Computed values

GGA-PBEsol gives CdPbBr6 (R-3) a lowest optical phonon frequency at Γ (imaginary shown as negative) of 20.92 cm^-1.